According to r²SCAN, NaLiZn3O4 (#8) has a single-crystal elastic constant C44 of 30.0 GPa, a single-crystal elastic constant C55 of 45.8 GPa, a single-crystal elastic constant C66 of 36.9 GPa, a single-crystal elastic constant C15 of -8.5 GPa, a single-crystal elastic constant C25 of -1.7 GPa and a single-crystal elastic constant C35 of -0.8 GPa.

According to r²SCAN, FeCo2Ga4 (I4/mmm) has a single-crystal elastic constant C11 of 207 GPa, a single-crystal elastic constant C12 of 88.5 GPa, a single-crystal elastic constant C13 of 102 GPa, a single-crystal elastic constant C33 of 202 GPa, a single-crystal elastic constant C44 of 104 GPa and a single-crystal elastic constant C66 of 103 GPa.

At the r²SCAN level, Mg4NiPt3 (I4/mmm) (remark: elastically unstable) shows a single-crystal elastic constant C11 of 219 GPa, a single-crystal elastic constant C12 of 39.2 GPa, a single-crystal elastic constant C13 of 103 GPa, a single-crystal elastic constant C33 of 187 GPa, a single-crystal elastic constant C44 of 80.4 GPa and a single-crystal elastic constant C66 of -38.5 GPa.

At the r²SCAN level, Na2Ca3Si3O10 (#15) shows a single-crystal elastic constant C11 of 123 GPa, a single-crystal elastic constant C12 of 53.8 GPa, a single-crystal elastic constant C13 of 65.4 GPa, a single-crystal elastic constant C22 of 148 GPa, a single-crystal elastic constant C23 of 57.3 GPa and a single-crystal elastic constant C33 of 143 GPa.

According to r²SCAN+rVV10, C8H22I4N2Pb (#14) has a single-crystal elastic constant C44 of 7.2 GPa, a single-crystal elastic constant C55 of 7.7 GPa, a single-crystal elastic constant C66 of 2.6 GPa, a single-crystal elastic constant C15 of 1.8 GPa, a single-crystal elastic constant C25 of -1.8 GPa and a single-crystal elastic constant C35 of 2.1 GPa.

According to r²SCAN, ScTiCo2 (#225) has a single-crystal elastic constant C11 of 243 GPa, a single-crystal elastic constant C12 of 72.0 GPa and a single-crystal elastic constant C44 of 72.6 GPa.

According to r²SCAN, lutetium lithium fluoride (#88) has a single-crystal elastic constant C16 of 13.0 GPa.

According to r²SCAN, Sr2Fe3O3S2 (#55) has a single-crystal elastic constant C11 of 117 GPa, a single-crystal elastic constant C12 of 54.4 GPa, a single-crystal elastic constant C13 of 105 GPa, a single-crystal elastic constant C22 of 127 GPa, a single-crystal elastic constant C23 of 59.8 GPa and a single-crystal elastic constant C33 of 202 GPa.